Simulation summary

Calculations on Ru(i) in α-Al2O3 (charge -1, spin 1/2, about C1 symmetry, nucleus: Al with 6 O at 1.86 to 2.05 Å, 2.88 Å from the atom with the most spin) with hybrid DFT (HSE06) (remark: this charge is never the stable one) yield a quadrupole coupling eQVzz/h of ²⁷Al of -7.04 MHz, a field-gradient asymmetry η of 0.57, a net spin on the atom (in its Voronoi cell) of 0.015 electrons, a net s spin on the atom (in its PAW sphere) of -0.001 electrons and a net d spin on the atom (in its PAW sphere) of 0.003 electrons. With HSE06 on r2SCAN geometries, we obtain for a Zn atom (bonded to 4 O at 1.94 to 2.04 Å) (the higher in coupling of 2 such) in indium zinc oxide (amorphous, 1 In per 5 Zn) (non-defective cell, melt-quench realization 3) (remark: such values missed their lab check; a learned potential made the glass) a quadrupole coupling C_Q of ⁶⁷Zn of 24.0 MHz.